Calculated properties

With r2SCAN meta-GGA, we obtain for Pd4PtIn (space group Cmmm) a L* (CIELAB colour) of 83, an a* coordinate in CIELAB color space of 1, a b* value of 4 and a C* (CIELAB color) of 4.
With r2SCAN meta-GGA, we obtain for ordered SrMg1.5Zn0.5 (space group R-3m) a L* (CIELAB colour) of 89, an a* coordinate in CIELAB color space of -3, a b* value of 16 and a C* (CIELAB color) of 16.
Calculations on Pd8AgAl2 (space group Immm) with r2SCAN meta-GGA yield a L* (CIELAB colour) of 82, an a* coordinate in CIELAB color space of 0.00, a b* value of 3 and a C* (CIELAB color) of 3.
Calculations on Sr3Ag4Ge2 (space group C2/m) with r2SCAN meta-GGA yield a L* (CIELAB colour) of 83, an a* coordinate in CIELAB color space of -2, a b* value of 9 and a C* (CIELAB color) of 10.
Calculations on CaRuB4 (space group Pbam) with r2SCAN meta-GGA yield a L* (CIELAB colour) of 71, an a* coordinate in CIELAB color space of 1, a b* value of 3 and a C* (CIELAB color) of 3.
With r2SCAN meta-GGA, we obtain for Zr6Zn23Si (space group Fm-3m) a L* (CIELAB colour) of 78, an a* coordinate in CIELAB color space of 1, a b* value of 1 and a C* (CIELAB color) of 1.
With r2SCAN meta-GGA, we obtain for Ti4CAs2N (space group P-3m1) a L* (CIELAB colour) of 76, an a* coordinate in CIELAB color space of 1, a b* value of 2 and a C* (CIELAB color) of 2.
With r2SCAN meta-GGA, we obtain for LiPt2Al (space group I4/mmm) a L* (CIELAB colour) of 84, an a* coordinate in CIELAB color space of 0.00, a b* value of 6 and a C* (CIELAB color) of 6.
With r2SCAN meta-GGA, we obtain for SrPd2InGa2 (space group P-3m1) a L* (CIELAB colour) of 81, an a* coordinate in CIELAB color space of 1, a b* value of 11 and a C* (CIELAB color) of 11.
With r2SCAN meta-GGA, we obtain for Pr2InGe2 (space group P4/mbm) a L* (CIELAB colour) of 78, an a* coordinate in CIELAB color space of 2, a b* value of 1 and a C* (CIELAB color) of 2.
With r2SCAN meta-GGA, we obtain for VCoRu2 (space group P4/mmm) a L* (CIELAB colour) of 88, an a* coordinate in CIELAB color space of -1, a b* value of 3 and a C* (CIELAB color) of 3.
Calculations on NbWB2 (space group Amm2) with r2SCAN meta-GGA yield a L* (CIELAB colour) of 77, an a* coordinate in CIELAB color space of 2, a b* value of 3 and a C* (CIELAB color) of 4.